Simulation summary

We ran PBEsol (partly with r2SCAN force constants) + T-matrix and Boltzmann transport on Ta on In's site in bixbyite In2O3 (space group Ia-3) (C2-symmetric In site, charge +2, no free-carrier scattering, 1e20 defects/cm³) (remark: the same calculation in r2SCAN missed its lab check on dopants that give free carriers; the defect's scattering is probably a little low) and found that its relative reduction in κ_ph (300 K) is 11 % and its defect-induced thermal resistivity at 300 K is 9.3 m K/kW.
We ran r2SCAN + T-matrix and Boltzmann transport on a vacancy on O's site in wurtzite ZnO (space group P63mc) (charge +2, no free-carrier scattering, 1e20 defects/cm³, averaged over directions) (remark: this method missed its lab check on dopants that give free carriers; the defect's scattering is probably a little low; a lower structure may have been missed; this charge state may not be the stable one) and found that its relative reduction in κ_ph (300 K) is 43 % and its defect-induced thermal resistivity at 300 K is 16 m K/kW.
When interstitial O in zinc-blende GaAs (space group F-43m) (neutral, 1e20 defects/cm³) is calculated with r2SCAN + T-matrix and Boltzmann transport (remark: this method missed its lab check; rough, as an atom is too loosely held to be harmonic; its structure depends on the supercell's size), the relative reduction in κ_ph (300 K) is 30 % and the defect-induced thermal resistivity at 300 K is 9.9 m K/kW.
When Ru_Al in wurtzite AlN (+1 charge state, 1 × 10²⁰ defects per cm³, excluding scattering by free carriers, isotropic average) is calculated with HSE06 (partly with r2SCAN force constants) + T-matrix and Boltzmann transport (remark: the same calculation in r2SCAN missed its lab check on dopants that give free carriers; the defect's scattering is probably a little low; from a small supercell, whose images affect the defect strongly), the relative reduction in κ_ph (300 K) is 61 % and the defect-induced thermal resistivity at 300 K is 4.7 m K/kW.